Task: estimate the PBE+D3(BJ) result for an atomically thin sheet of AgF2 in P2_1/c, no. 14 (thickness 1 layer).
Answer: mean distance to the nearest neighbour 2.099 Å, height between the outermost atoms 1.837 Å, lattice constant a 3.950 Å and lattice constant b 5.982 Å

Task: estimate the PBEsol result for the MnRh (1 1 0) surface in Pm-3m, no. 221 (thickness t = 8.5 Å).
Answer: magnetic moment 2.0 μB per atom

Q: What does PBEsol give for a (110) thin film of AlN (slab thickness of about 11 Å)?
A: The electron affinity is 3.1 eV.

Task: estimate the revTPSS result for LaZn3PbSi in P6_3/mmc, no. 194 (remark: doubtful).
Answer: density of states within about 0.4 eV of the Fermi level 0.452 states/eV per atom